Calculated properties

At the r2SCAN meta-GGA level, ThCr2Si2-type BaPd$_2$As$_2$ (P = 3 GPa) (remark: without LO-TO splitting) shows a highest-frequency Γ mode without LO–TO splitting of 181 cm-1.
According to PET-OMat-S (machine-learned potential), Pr$_2$Fe$_2$O$_3$Se$_2$ (#139) has a V/N of 18 A^3/atom.
According to GGA-PBEsol, Co$_3$GeSi (#63) (under biaxial strain of -1.6% in the (001) plane) has a lattice parameter a of 2.753 Å, a cell parameter along the b axis of 11.44 Å, a unit cell dimension c of 7.308 Å, a volumetric mass density of 8.013 g cm⁻³, a mean nearest-neighbor separation of 2.283 Å and a minimum first-shell distance around Si of 2.245 Å.
According to r2SCAN meta-GGA, LiVC$_2$O$_6$ (#148) has a bulk modulus B$_0$ of 82 GPa.
At the HSE06 hybrid DFT level, Nb$_2$Al (#139) shows a V/N of 17 A^3/atom.
According to GGA-PBEsol, Hf3InO (Cmcm) (+3% biaxial strain in the (001) plane) has a V/N of 18 A^3/atom.
At the PET-OMat-S (machine-learned potential) level, uranium digermanide (UGe$_2$) (#65) (under biaxial strain of +4.5% in the (100) plane) shows a strain energy per atom of 31.84 meV atom⁻¹ and an average in-plane stress (tensile positive) of 5.349 GPa.
At the r2SCAN meta-GGA level, Co2Pd5Ni5 (C2/m) shows a V/N of 13 A^3/atom.
At the r2SCAN meta-GGA level, Ag$_2$HgSiOTe$_3$ (#8) shows a formation enthalpy of -0.4 eV per atom.
According to HISS+SOC, PdAl (#198) has a DOS within ~0.2 eV of E$_F$ of 0.216 states/eV per atom.
At the DFT-LDA level, Mn2FeInN (P4/mmm) shows a DOS within ~0.2 eV of E$_F$ of 0.900 states/eV per atom, a spin polarisation near the Fermi level of -17.90 % and a maximum local spin moment of 1.087 Bohr magnetons.
According to r2SCAN meta-GGA, K$_2$Ag$_2$TiS$_4$ (#3) (C222 chemical order, 50% hetero-pairs) has a volumetric mass density of 3.586 g cm⁻³ and a mean nearest-neighbor separation of 2.592 Å.
At the optB86b-vdW level, VFeIrNi (#47) (under biaxial strain of +1% in the (001) plane) (remark: doubtful) shows a DOS within ~0.2 eV of E$_F$ of 0.640 states/eV per atom, a Fermi velocity averaged over the Fermi surface of 3.128 10⁵ m/s, a spin polarisation near the Fermi level of -39.34 % and a maximum local spin moment of 2.012 Bohr magnetons.
At the r2SCAN meta-GGA level, Sc$_5$Ag$_4$Cd (#123) shows a bulk modulus B$_0$ of 85 GPa.
At the HSE06+D3 level, C$_2$H$_9$N$_4$O$_4$P (#9) (remark: doubtful) shows a directionally averaged hole effective mass (harmonic mean) of 5.168 m₀.
At the evGW0@r²SCAN level, monoclinic Te2SeSO8 (Cm) (uniaxial [010] strain of -0.5%) shows a calculated bandgap energy of 4.9 eV.
At the rVV10 level, C$_8$H$_6$N$_2$O$_2$Te$_4$ (#2) shows a V/N of 15 A^3/atom.
According to PET-MAD-S 1.6 (machine-learned potential), Ti$_3$Mo (#139) has a structural energy difference relative to the Immm form of 144.4 meV atom⁻¹.
According to GGA-PBEsol, Rh$_2$MnIn (#123) (UUD spin structure) has a net magnetic moment μ of 0.4 μ_B/atom.
In the lab, Cu2Te (phase not stated) shows an optical gap of 1.04 eV (optical). According to HSE06+D3(BJ), Cu2Te (P21/c) has a calculated bandgap energy of 0.5 eV.
At the r2SCAN meta-GGA level, CrMoO$_6$ (#123) shows a V/N of 13 A^3/atom.
In the lab, Xe (solid, Fm-3m) shows a band gap of 9.3 eV (55 K). At the RS-DDH level, Xe (P63/mmc) shows a calculated bandgap energy of 9.9 eV.
At the GGA-PBEsol level, ordered K$_{0.5}$Na$_{0.5}$TaO$_3$ (#38) (under biaxial strain of -1.5% in the (100) plane) shows a strain energy per atom of 9.950 meV atom⁻¹ and an average in-plane stress (tensile positive) of -8.462 GPa.
According to r2SCAN meta-GGA, Mo$_4$CrW$_5$Co$_2$ (#12) (constrained to the Mo$_4$Mn$_5$CrCo$_2$ lattice) has a DOS within ~0.4 eV of E$_F$ of 0.839 states/eV per atom, a G$_{Hill}$ of 190.1 GPa, a polycrystalline Young's modulus (Hill) of 516.2 GPa, a ν$_H$ of 0.358, a longitudinal sound speed in the polycrystalline material of 7.136 km/s and a polycrystalline transverse sound velocity of 3.360 km/s.